First-principles data

Within r2SCAN, Sc on Al's site at the antiphase boundary on (110) in IrAl in Pm-3m (with a shift of 1/2[1-11], after sliding sideways from the ideal structure) is found to have a net atomic charge of Sc from Bader analysis, site nearest the fault plane of 1.59 e, a distance between scandium and its closest atom, for Sc on the site nearest the fault plane of 2.62 angstrom, a scandium Bader net charge away from the fault (bulk-like site) of 1.59 e, a Sc nearest-neighbour distance far from the fault plane of 2.649 angstrom and a defect relaxation volume away from the fault, in the bulk-like region of 5.7 Å³. Within r2SCAN+rVV10, one Sc atom on freestanding single-layer h-BN with an isolated N monovacancy (relaxed adsorption geometry, approach from above) is found to have a net Bader charge of Sc of 0.91 e, a local magnetic moment on the Sc atom from Hirshfeld partitioning of 1.23 μ_B, a net spin moment of 2 μ_B and a distance of closest approach between Sc and B atoms of 2.30 angstrom. An oxygen–scandium divacancy (V(O)–V(Sc)) in C-type scandium sesquioxide (charge -1, on the Sc site with 6 O at 2.08 to 2.16 Å, atom: Sc with 5 O at 1.97 to 2.13 Å, 2.3 Å from the defect) was studied in r2SCAN, where its ground-state partial charge on scandium from Bader analysis equals 2.01 e and its Sc Bader charge variation ΔQ with respect to the perfect lattice equals -0.06 e. Within r2SCAN, Sc substituting for Rh at the (110) antiphase boundary in cubic rhodium aluminide in Pm-3m (displacement vector 1/2[1-11], after lateral displacement from the ideal structure) is found to have a net atomic charge of Sc from Bader analysis, site nearest the fault plane of 1.45 e, a distance between scandium and its closest atom, for Sc on the site nearest the fault plane of 2.721 angstrom, a scandium Bader net charge away from the fault (bulk-like site) of 1.36 e, a Sc nearest-neighbour distance far from the fault plane of 2.71 angstrom and a defect relaxation volume away from the fault, in the bulk-like region of 9.7 Å³. Sc_In at the (0001) I2 stacking fault in hexagonal indium mononitride in P63mc (in the q = 0 charge state) was studied in r2SCAN, where its net atomic charge of Sc from Bader analysis, site nearest the fault plane equals 1.91 e, its distance between scandium and its closest atom, for Sc on the site nearest the fault plane equals 2.108 angstrom, its scandium Bader net charge away from the fault (bulk-like site) equals 1.92 e, its Sc nearest-neighbour distance far from the fault plane equals 2.108 angstrom and its defect relaxation volume away from the fault, in the bulk-like region equals -2.5 Å³.